First-principles data

According to r2SCAN + a Boltzmann size-effect model, CaNiIn4 [Cmcm] ((001) single crystal, transport along [100], fully diffuse surface scattering (p = 0)) (remark: not checked against measurements; its bulk resistivity comes from a calculation that missed its lab check) has a film resistivity ρ at t = 5 nm, T = 295 K of 23.0 uOhm cm, a film resistivity ρ at t = 10 nm, T = 295 K of 16.5 uOhm cm and a film resistivity ρ at t = 20 nm, T = 295 K of 12.9 uOhm cm. According to r2SCAN + a Boltzmann size-effect model, YCoGe2 [Cmcm] (grain-boundary-free, perfectly rough surfaces (p = 0), orientationally averaged) (remark: not checked against measurements; its bulk resistivity comes from a calculation that missed its lab check) has a film resistivity ρ at t = 5 nm, T = 295 K of 50.1 uOhm cm, a film resistivity ρ at t = 10 nm, T = 295 K of 39.8 uOhm cm, a film resistivity ρ at t = 20 nm, T = 295 K of 34.5 uOhm cm and a film resistivity ρ at t = 50 nm, T = 295 K of 31.6 uOhm cm. At the r2SCAN + a Boltzmann size-effect model level, LuAlSi [Cmcm] (grain-boundary-free, perfectly rough surfaces (p = 0), orientationally averaged) (remark: not checked against measurements; its bulk resistivity comes from a calculation that missed its lab check) shows a film resistivity ρ at t = 5 nm, T = 295 K of 37.7 uOhm cm, a film resistivity ρ at t = 10 nm, T = 295 K of 27.6 uOhm cm, a film resistivity ρ at t = 20 nm, T = 295 K of 22.0 uOhm cm and a film resistivity ρ at t = 50 nm, T = 295 K of 18.6 uOhm cm. At the RPBE + a Boltzmann size-effect model level, Ni2AuSn4 [R-3m] (grain-boundary-free, perfectly rough surfaces (p = 0), orientationally averaged) (remark: not checked against measurements; its bulk resistivity comes from a calculation that missed its lab check) shows a film resistivity ρ at t = 5 nm, T = 295 K of 29.6 uOhm cm, a film resistivity ρ at t = 10 nm, T = 295 K of 22.3 uOhm cm, a film resistivity ρ at t = 20 nm, T = 295 K of 18.4 uOhm cm and a film resistivity ρ at t = 50 nm, T = 295 K of 16.0 uOhm cm.